- Sc3PdGa2, (101) film, about 9 Å thick ({310} on the underlying cubic axes), with Pb for the outermost Ga: HSE density of electronic states g(E) within roughly 0.2 eV on either side of the Fermi level 0.491 states/eV per atom
- ScInSnF6 in P3: vdW-DF-C09 (remark: without LO-TO splitting) ω_max(Γ) 484 cm^-1